DFT results

Copper on the zirconium site in monoclinic ZrO2 (P2_1/c) (charge +1, spin 1, about C1 symmetry, nucleus: Zr with 7 O at 2.04 to 2.36 Å, 2.36 Å from the atom with the most spin) was studied in r²SCAN on HSE06 geometries (remark: not checked against measurements; a lower, rearranged state exists), where its quadrupole coupling eQVzz/h of ⁹¹Zr equals -33.7 MHz.

Within r²SCAN on HSE06 geometries, interstitial H in HfZrO4 (Pc) (polar orthorhombic phase, Hf and Zr in alternate (001) planes, charge 0, spin 1/2, about C1 symmetry, nucleus: Zr with 7 O at 2.03 to 2.29 Å, 3.55 Å from the atom with the most spin) (remark: not checked against measurements; this charge is never the stable one) is found to have a quadrupole coupling eQVzz/h of ⁹¹Zr of 20.9 MHz.